Calculated properties

r²SCAN predicts that a Ga atom (bonded to 4 O; 3.91 Å from the defect) at an O vacancy holding one H (charge +1; as H on metal; the missing O was bonded to 3 Ga; nearest metals Ga at 1.7 Å, Ga at 1.9 Å, Ga at 2.1 Å, Ga at 3.3 Å and Ga at 3.4 Å) in Ga$_{2}$O$_{3}$ in the amorphous phase (remark: not checked against measurements; a learned potential made the glass; without the cell's charged background, about 0.2 eV higher per unit of positive charge; with the core hole its sign may differ) has an initial-state Ga 1s binding-energy shift (relative to its element's mean in the defect-free film) of 0.05 eV and an initial-state Ga 1s binding-energy shift (relative to the same atom without the defect) of 0.05 eV.
r²SCAN gives a Ga atom (bonded to 5 O; 3.96 Å from the defect) at an O vacancy (charge +2; the missing O was bonded to 3 Ga; nearest metals Ga at 2.0 Å, Ga at 2.2 Å, Ga at 2.4 Å, Zn at 3.1 Å and Ga at 3.1 Å) in amorphous oxide of Ga and Zn in the atomic ratio 2:1 (remark: not checked against measurements; a learned potential made the glass; without the cell's charged background, about 0.2 eV higher per unit of positive charge; with the core hole its sign may differ) an initial-state Ga 1s binding-energy shift (relative to its element's mean in the defect-free film) of 0.46 eV and an initial-state Ga 1s binding-energy shift (relative to the same atom without the defect) of 0.51 eV.
r²SCAN gives a Ga atom (bonded to 4 O; 2.49 Å from the defect) at interstitial H (charge -1; as H on metal; nearest metals Ga at 1.6 Å, Ga at 2.5 Å, In at 2.7 Å, Ga at 3.2 Å and Ga at 3.8 Å) in reduced-density amorphous InGaZnO$_{4}$ (ρ = 5.24 g cm⁻³) (remark: not checked against measurements; a learned potential made the glass; usually not the lowest form at this charge; without the cell's charged background, about 0.2 eV higher per unit of positive charge; with the core hole its sign may differ) an initial-state Ga 1s binding-energy shift (relative to its element's mean in the defect-free film) of -0.15 eV and an initial-state Ga 1s binding-energy shift (relative to the same atom without the defect) of 0.03 eV.
r²SCAN predicts that a Ga atom (bonded to 4 O; 2.74 Å from the defect) at interstitial H (charge -1; as a hydroxyl; nearest metals Ga at 2.4 Å, Zn at 2.5 Å, Zn at 2.5 Å, Zn at 2.7 Å and Ga at 2.7 Å) in In-Ga-Zn oxide (amorphous, 1:3:2 metal atomic ratio) (remark: not checked against measurements; a learned potential made the glass; metals trap two of the electrons, and in HSE06 such forms are almost never as stable as charge +1; includes a lasting rearrangement of the glass; without the cell's charged background, about 0.2 eV higher per unit of positive charge; with the core hole its sign may differ) has an initial-state Ga 1s binding-energy shift (relative to its element's mean in the defect-free film) of -0.26 eV and an initial-state Ga 1s binding-energy shift (relative to the same atom without the defect) of 0.10 eV.